Formula; System; Theory; Remark; Eb to reach the tetragonal phase [meV per formula unit]
polar orthorhombic (Pca21) HfO2 with Ba on 6.25% of the cation sites and compensating vacancies on 3.12% of the O sites; (111) film at +2% biaxial strain, one quasi-random Hf30Ba2O62 cell, uniform polarization reversal through the tetragonal structure; HSE06 on r2SCAN+rVV10 geometries; "not checked against measurements; the tetragonal structure is distorted; the reversed state isn't stable"; 30.2
Ho-substituted polar orthorhombic Hf0.5Zr0.5O2 with Ho on 18.8% of cation sites and 4.69% of the O sites vacant to compensate it; stress-free, one Hf13Zr13Ho6O61 SQS, homogeneous ferroelectric reversal along the tetragonal-mediated path; r2SCAN+rVV10; "not checked against measurements; the polar phase is strongly distorted; a more distorted form of the stress-free polar phase is lower; the tetragonal structure is distorted; the reversed state isn't stable"; 6.1